Within DFT-LDA, ordered AgGa$_{0.5}$In$_{0.5}$S$_2$ (I-4, No. 82) is found to have an atomic volume of 21.8 A^3/atom.

Within DFT (PBEsol), AgAlSeTe (I2$_1$2$_1$2$_1$, No. 24) is found to have a hole eff. mass (directional harmonic avg.) of 0.302 m₀, a Hill shear modulus of 17.23 GPa, a polycrystalline Young's modulus (Hill) of 46.71 GPa, a polycrystalline Poisson's ratio ν (Hill average) of 0.355 and a longitudinal wave velocity of the polycrystalline aggregate of 3.816 km s⁻¹.

Within DFT (PBEsol), MgZn$_2$O$_3$ (P31m, No. 157) (remark: without LO-TO splitting) is found to have a highest optical phonon frequency at Γ of 550 cm-1.

zinc molybdate (I4$_1$/a, No. 88) (under an applied pressure of 8 GPa) was studied in r2SCAN meta-GGA, where its change in cell volume equals -8.174 %.